First-principles data

Ti2HfSb(001) surface (space group Cmcm), 7.8 Å thick | MS1 (remark: doubtful: it includes the strain energy of another functional's geometry) | surface energy γ: 1.88 J m⁻²
ordered MgS0.5Te0.5 (space group R3m), neutral S vacancy defect (Vac_S), 64-atom cell, μ_i = μ_i(pure element) | PBEsol | ΔE_f: 4.18 eV
MoNb2Hf(110) surface (space group P4/mmm), 4.6 Å thick | HSE06 (remark: doubtful: it includes the strain energy of another functional's geometry) | surface energy γ: 2.20 J m⁻²
Sr3Al2SnGe (space group Imm2), neutral Ge-on-Al antisite (next to 1 Al and 2 Ge), 35-atom cell, from the pure elements | r²SCAN | ΔE_f: -0.17 eV
Hf4Mn (space group I4/m), neutral C interstitial, 25-atom cell | WC | N(E) within ~0.4 eV of E_F: 0.962 states/eV per atom
L10 FePt (space group P4/mmm), Zn substituting for Fe, 25% Zn | PBEsol+DMFT | maximum long-time d-shell magnetic moment in the paramagnetic phase: 2.721 μ_B | instantaneous d-shell moment (maximum over sites): 2.903 μ_B
Sr2Cu3O5 (space group Cmmm), (100) surface, 5.8 Å film | PBEsol | workfunction: 3.96 eV
Lu2SeS (space group P4/mmm) | vdW-DF-cx | N(E) within ~0.4 eV of E_F: 0.404 states/eV per atom | excess enthalpy over a mechanical mixture of Fm-3m LuS and Fm-3m LuSe: 32.67 meV/atom
orthorhombic NiGe (space group Pnma) | r²SCAN | ΔE_f: -0.28 eV/atom
SnPtRuSc (space group I-4m2), Sn-site Ge (Ge_Sn), site fraction 1/8 | PBEsol | N(E) within ~0.4 eV of E_F: 0.295 states/eV per atom
Al2PBi (space group I-42d), P-site O (O_P), site fraction 1/8 | PBEsol | calculated E_gap (HOMO-LUMO): 0.000 eV
Ir3Sr5O12 (space group P-62m), Ir-site Pt (Pt_Ir), site fraction 1/6 | r²SCAN | lattice constant a: 9.862 angstrom | cell length c: 3.269 angstrom | mean dopant-site bond length (CN = 6): 2.049 angstrom | ΔV/V (per-atom volumes): 0.294 %
AgSbS(100) surface (space group Pnma), 12.3 Å thick | r²SCAN+D3(BJ)-ATM | surface energy γ: 0.39 J m⁻²
CdHgS2 (space group P-4m2), (100) surface, 14.5 Å film | PBEsol | ionization potential (IP): 5.69 eV
NiVBaAs2 (space group I-4m2) | HSE06 (remark: doubtful) | calculated band gap E_g: 0.00 eV
SnTiBa2O6 (space group P4/mmm) | r²SCAN+rVV10 | calculated band gap E_g: 3.06 eV
Al4InPSb4(100) surface (space group I-4), 19.2 Å thick | PBEsol | electron affinity: 4.29 eV
ordered GaP0.5Sb0.5(010) surface (space group Cm), 10.2 Å thick | MS-B86bl | ionization potential (IP): 4.85 eV
Ga4N2AsSb (space group P-4m2), Sb-site Te (Te_Sb), site fraction 1/4 | LDA (remark: doubtful) | N(E) within ~0.4 eV of E_F: 0.187 states/eV per atom
Ag3CuIn4Te8 (space group P-4), Cd substituting for In (site 2 of 3), 1 in 8 | HSE06 | calculated largest energy gap near the Fermi level: 0.939 eV | calculated E_gap (HOMO-LUMO): 0.000 eV
Ti6Nb3Fe2Co (space group Cmmm) | PET-OMat-S (machine-learned potential) | K_0: 148 GPa
Al3Cu3NbTa (space group P4mm), neutral antisite Al on the Nb sublattice (Al_Nb), 32-atom cell, μ_i = μ_i(pure element) | PBEsol | ΔE_f: -0.47 eV
A15 SnV3 (space group Pm-3n), Sn-site Au (Au_Sn), site fraction 1/8 | PBEsol | N(E) within ~0.4 eV of E_F: 1.310 states/eV per atom
Cu4Pd3AgHf4 (space group I4mm) | optB86b-vdW (remark: doubtful: it includes the strain energy of another functional's geometry) | excess enthalpy over a mechanical mixture of P4/mmm HfPdCu and P4/mmm HfAgCu: -14.19 meV/atom